First-principles data

Task: estimate the PBE+D4 result for HAsTe₃ (R3̄, No. 148).
Answer: density of states N(E) averaged over approximately EF ± 0.2 eV 0.460 states/eV per atom

Task: estimate the PBEsol+D3(BJ) result for SnZnTe2 (R-3m) (at 1 GPa).
Answer: density of states N(E) averaged over approximately EF ± 0.2 eV 0.324 states/eV per atom and mean Fermi velocity ⟨vF⟩ 8.156 10⁵ m/s

Task: estimate the DFT (PBEsol) result for Ru5Ni (P-6m2).
Answer: density of states N(E) averaged over approximately EF ± 0.2 eV 1.006 states/eV per atom

Task: estimate the DFT (PBE) result for distrontium iridium tetroxide (Sr₂IrO₄) (I4/mmm, No. 139).
Answer: density of states N(E) averaged over approximately EF ± 0.2 eV 0.554 states/eV per atom

Q: What does DFT-LDA give for Sc₂ZrAs₂S₂ (Pmmm, No. 47) (-1.5% biaxial strain in the (010) plane)?
A: The density of states N(E) averaged over approximately EF ± 0.2 eV is 0.380 states/eV per atom, the energy relative to the unstrained structure is 7.951 meV atom⁻¹ and the mean in-plane stress σ∥ (positive = tensile) is -4.464 GPa.

Task: estimate the DFT (PBEsol) result for rock-salt TiN (Fm-3m) (+1.5% biaxial strain in the (110) plane).
Answer: density of states N(E) averaged over approximately EF ± 0.2 eV 0.402 states/eV per atom and mean Fermi velocity ⟨vF⟩ 7.292 10⁵ m/s

Q: What does vdW-DF give for BiTi₂SbO₆ (Cm, No. 8)?
A: The density of states N(E) averaged over approximately EF ± 0.2 eV is 0.365 states/eV per atom, the spin polarisation in the vicinity of the Fermi level is 55.29 % and the largest single-site spin moment (m_max) is 0.668 μ_B.

Q: What does DFT (PBE) give for Sr2MnVO6 (P4/mmm)?
A: The density of states N(E) averaged over approximately EF ± 0.2 eV is 0.210 states/eV per atom, the spin polarisation in the vicinity of the Fermi level is -23.69 % and the largest single-site spin moment (m_max) is 2.864 μ_B.

Q: What does r2SCAN meta-GGA give for B2 ZnLa?
A: The density of states N(E) averaged over approximately EF ± 0.2 eV is 1.006 states/eV per atom, the mean Fermi velocity ⟨vF⟩ is 4.130 10⁵ m/s, the Hill shear modulus is 27.17 GPa, the Young's modulus (Voigt–Reuss–Hill average) is 68.84 GPa, the elastic stiffness constant C11 is 71.93 GPa and the elastic stiffness constant C12 is 37.77 GPa.

Q: What does DFT-LDA give for CrBC (P6̄m2, No. 187)?
A: The density of states N(E) averaged over approximately EF ± 0.2 eV is 0.705 states/eV per atom and the mean Fermi velocity ⟨vF⟩ is 3.600 10⁵ m/s.

Q: What does LAK give for Pb₂CGe (P4̄m2, No. 115)?
A: The density of states N(E) averaged over approximately EF ± 0.2 eV is 0.239 states/eV per atom.

Task: estimate the r2SCAN+rVV10 result for WReSSe₃ (P3m1, No. 156).
Answer: density of states N(E) averaged over approximately EF ± 0.2 eV 0.395 states/eV per atom, spin polarisation in the vicinity of the Fermi level 70.81 % and largest single-site spin moment (m_max) 0.844 μ_B

Q: What does r2SCAN meta-GGA give for LuAuSSe (I41md)?
A: The density of states N(E) averaged over approximately EF ± 0.2 eV is 0.194 states/eV per atom.

Task: estimate the DFT (PBE) result for Fe₃Co₂Ni₃ (P4̄m2, No. 115).
Answer: density of states N(E) averaged over approximately EF ± 0.2 eV 0.740 states/eV per atom, spin polarisation in the vicinity of the Fermi level -52.62 % and largest single-site spin moment (m_max) 2.613 μ_B

Q: What does r2SCAN meta-GGA give for SbTe (P63/mmc) (started as NiAs type)?
A: The density of states N(E) averaged over approximately EF ± 0.2 eV is 0.504 states/eV per atom and the mean Fermi velocity ⟨vF⟩ is 9.766 10⁵ m/s.

Task: estimate the r2SCAN+rVV10 result for Sr₂HfNbO₆ (P4/mmm, No. 123).
Answer: density of states N(E) averaged over approximately EF ± 0.2 eV 0.239 states/eV per atom

Q: What does r2SCAN meta-GGA give for TiNiSi₂ (P4/mmm, No. 123)?
A: The density of states N(E) averaged over approximately EF ± 0.2 eV is 0.444 states/eV per atom and the mean Fermi velocity ⟨vF⟩ is 4.597 10⁵ m/s.

Task: estimate the r2SCAN meta-GGA result for SrMn₂BiO₆ (I4mm, No. 107) (no spin).
Answer: density of states N(E) averaged over approximately EF ± 0.2 eV 1.123 states/eV per atom

Task: estimate the DFT (PBE) result for Fe3Co3AsP2 (Pm).
Answer: density of states N(E) averaged over approximately EF ± 0.2 eV 0.650 states/eV per atom, spin polarisation in the vicinity of the Fermi level -72.56 % and largest single-site spin moment (m_max) 2.134 μ_B

Task: estimate the revPBE result for dhcp aluminum (P6₃/mmc, No. 194).
Answer: density of states N(E) averaged over approximately EF ± 0.2 eV 0.404 states/eV per atom and mean Fermi velocity ⟨vF⟩ 13.03 10⁵ m/s

Q: What does DFT-LDA give for PtNi₃AuZn₃ (P4̄m2, No. 115) (-1.6% biaxial strain in the (100) plane) (remark: doubtful: the average over energy may be far from the value at the Fermi level itself, and can even change the other way)?
A: The density of states N(E) averaged over approximately EF ± 0.2 eV is 0.663 states/eV per atom.

Q: What does PBEsol+U give for Nd2NiO4 (I4/mmm) (remark: not the ground state; doubtful)?
A: The density of states N(E) averaged over approximately EF ± 0.2 eV is 0.244 states/eV per atom and the spin polarisation in the vicinity of the Fermi level is -37.10 %.

Q: What does r2SCAN+rVV10 give for TaWN₂ (P3m1, No. 156) (+1.6% biaxial strain in the (0001) plane)?
A: The density of states N(E) averaged over approximately EF ± 0.2 eV is 0.580 states/eV per atom.

Q: What does DFT-LDA give for EuTiO3 (I4/mcm) (+2.4% biaxial strain in the (001) plane) (remark: doubtful)?
A: The density of states N(E) averaged over approximately EF ± 0.2 eV is 0.796 states/eV per atom and the spin polarisation in the vicinity of the Fermi level is 71.75 %.

Task: estimate the DFT (PBEsol) result for Fe₂CoNi₂ (R3̄m, No. 166) (+0.75% biaxial strain in the (0001) plane).
Answer: density of states N(E) averaged over approximately EF ± 0.2 eV 1.128 states/eV per atom, spin polarisation in the vicinity of the Fermi level -58.79 %, largest single-site spin moment (m_max) 2.417 μ_B, energy relative to the unstrained structure 1.499 meV atom⁻¹ and mean in-plane stress σ∥ (positive = tensile) 3.329 GPa

Q: What does rev-vdW-DF2 give for Si3C2Sn (P3m1) (at 4 GPa)?
A: The density of states N(E) averaged over approximately EF ± 0.2 eV is 0.294 states/eV per atom.

Q: What does DFT-LDA give for PbZnSSe (P4/mmm, No. 123)?
A: The density of states N(E) averaged over approximately EF ± 0.2 eV is 0.209 states/eV per atom and the mean Fermi velocity ⟨vF⟩ is 7.433 10⁵ m/s.

Q: What does DFT-LDA give for Li2Ca (Fd-3m)?
A: The density of states N(E) averaged over approximately EF ± 0.2 eV is 0.902 states/eV per atom.

Task: estimate the PW91 result for antimony (Sb) (Pm3̄m, No. 221) (at 1 GPa).
Answer: density of states N(E) averaged over approximately EF ± 0.2 eV 0.494 states/eV per atom and mean Fermi velocity ⟨vF⟩ 15.70 10⁵ m/s

Q: What does DFT-LDA give for an atomically thin sheet of TiSnS₂Se₂ (-1% biaxial strain in its plane)?
A: The density of states N(E) averaged over approximately EF ± 0.2 eV is 0.158 states/eV per atom, the energy relative to the unstrained structure is 2.287 meV atom⁻¹ and the mean in-plane 2D stress (positive = tensile) is -0.922 N/m.

Q: What does r2SCAN+rVV10 give for AgAl₃ (Cmmm, No. 65)?
A: The density of states N(E) averaged over approximately EF ± 0.2 eV is 0.335 states/eV per atom.

Q: What does DFT (PBE) give for ordered Zr₀.₅Ti₀.₅Si (Pmmm, No. 47) (at 2 GPa) (remark: doubtful: the k-mesh, or the interpolation on it, may be too coarse)?
A: The density of states N(E) averaged over approximately EF ± 0.2 eV is 0.497 states/eV per atom and the mean Fermi velocity ⟨vF⟩ is 4.807 10⁵ m/s.